crystal	space group	system	method	theoretical electronic band gap [eV]	experiment
rhombohedral BiCsS2	No. 160	-	HSE06	1.82	BiCsS2 (γ): band gap 1.1 eV
RaNiCl6	R-3m	on the lattice of RaPdCl6	r²SCANh	1.03	-
tetragonal In4PdPt	No. 123	-	PBEsol	0.00	-
triclinic C10H20MgO12	No. 2	under 1 GPa	HSE06+D3(BJ)	4.21	-